Mg3Zr2 (R-3m), +3% biaxial strain in the (0001) plane, other dimensions held by HSE06 (remark: without LO-TO splitting) -> highest optical phonon frequency at Γ 234 cm⁻¹
CdSbO2F (P21/m) by HLE17 -> conduction-band effective mass 1.19 m₀
Mg$_3$Mn$_2$HgS$_6$ (P3m1) by r2SCAN (remark: not the ground state) -> lowest optical-branch frequency at the BZ center (negative for an imaginary mode) 25.03 cm⁻¹
bismuth metasilicate (Cmc2$_1$), -2% uniaxial strain along [100] by r2SCAN (remark: without LO-TO splitting) -> highest optical phonon frequency at Γ 1030 cm⁻¹
RbKCaSnO4 (P2/m), +3% biaxial strain in the (001) plane, other dimensions held by PBEsol -> lowest optical-branch frequency at the BZ center (negative for an imaginary mode) 61.00 cm⁻¹, one-third of the trace of the high-frequency dielectric tensor 3.797, directionally averaged long-wavelength refractive index 1.949
Y$_2$Sc$_2$O (P4/mmm) by HSE06 (remark: doubtful: it includes the strain energy of another functional's geometry) -> heat of formation -1.16 eV per atom
CdHg$_2$Zn$_2$Se$_5$ (R3m), +2.4% biaxial strain in the (0001) plane by PBEsol (remark: without LO-TO splitting) -> highest optical phonon frequency at Γ 217 cm⁻¹
CsBaGaCl6 (P312) by PBEsol -> elastic stiffness c33 10.97 GPa, elastic stiffness c44 5.40 GPa, Poisson's ratio (Voigt–Reuss–Hill average) 0.354, longitudinal wave speed c$_L$ in a polycrystal 2.525 km s⁻¹, polycrystalline shear wave velocity 1.200 km s⁻¹, θ$_D$ from elastic constants 121.8 K
Te2SeSO8 (Cm) by PBEsol -> cell volume per atom 15.2 Å3/atom
InAl$_3$N$_4$ (Pm), +2% biaxial strain in the (010) plane by r2SCAN -> strain energy 11.04 meV atom⁻¹, average in-plane stress (tensile positive) 7.689 GPa
Ag2TeI6 (R-3) by HSE06+D3(BJ) -> heat of formation -0.51 eV per atom
SrAuCuGe$_2$ (I$\bar{4}$m2) by PET-OMAD-S (machine-learned potential) -> lowest optical-branch frequency at the BZ center (negative for an imaginary mode) 20.36 cm⁻¹